Computed values

DFT (r2SCAN) run on CuAu-ordered GaSb0.5As0.5 finished: calculated HOMO-LUMO gap = 0.053 eV
DFT-PBEsol run on InGa4Al2Sb7 [No. 8], neutral In on the Ga site (site 4 of 4), periodic cell with 42 atoms finished: calculated HOMO-LUMO gap = 0.000 eV
hybrid DFT (HSE06) run on Al2B3N4P [No. 8] finished: calculated HOMO-LUMO gap = 1.055 eV
DFT-PBE run on MgSn2SSe2 [No. 164], Cl incorporated on the S sublattice, sublattice concentration 1/4 finished: calculated HOMO-LUMO gap = 0.000 eV
PBE+D4 run on InGaAlN3 [No. 8], neutral vacant Al site (site 1 of 2), periodic cell with 24 atoms finished: calculated HOMO-LUMO gap = 0.000 eV
GFN1-xTB (tight binding) run on GeSi2 [No. 12], P incorporated on the Si sublattice (site 3 of 4), sublattice concentration 1/16 finished: calculated HOMO-LUMO gap = 0.000 eV
DFT (r2SCAN) run on C40 CrSi2, Re incorporated on the Cr sublattice, sublattice concentration 1/9 finished: calculated HOMO-LUMO gap = 0.045 eV, calculated widest gap in the density of states around E_F = 0.201 eV; vs experimental value: undoped CrSi2 (C40 hexagonal, P6222): band gap 0.35 eV (indirect)
HSE06+D3(BJ) run on C, two-dimensional crystal finished: calculated HOMO-LUMO gap = 0.000 eV
DFT-PBEsol run on ε-FeSi [No. 198], Co incorporated on the Fe sublattice, x_Co = 12.5% finished: calculated HOMO-LUMO gap = 0.000 eV
DFT-PBE run on SnSi5Ge6 [No. 25], Bi incorporated on the Ge sublattice (site 4 of 4), sublattice concentration 1/12 finished: calculated HOMO-LUMO gap = 0.000 eV
DFT (LDA) run on Ga4TeSe3 [P3m1], Zn substituting for Ga (site 2 of 4), 1 in 16 finished: calculated HOMO-LUMO gap = 0.000 eV
DFT-PBE run on CsK5Cl6 [No. 12], Te incorporated on the Cl sublattice (next to 6 K), x_Te = 8.33% finished: calculated HOMO-LUMO gap = 0.212 eV
DFT-PBEsol run on Al2InGa3Sb6 [No. 157] finished: calculated HOMO-LUMO gap = 0.000 eV
hybrid DFT (HSE06) run on WMoSe4 [P-6m2], N substituting for Se (next to 3 Mo), 1 in 16 finished: calculated HOMO-LUMO gap = 0.000 eV
B3LYP run on Ga5AlAs5Sb [No. 156], Ge incorporated on the As sublattice (site 1 of 5), x_Ge = 20% finished: calculated HOMO-LUMO gap = 0.000 eV
PBE0@PBE run on willemite-II Si3N4, C incorporated on the N sublattice, sublattice concentration 1/16 finished: calculated HOMO-LUMO gap = 2.974 eV, M_tot per cell = 1 μ_B, maximum local spin moment = 0.222 μ_B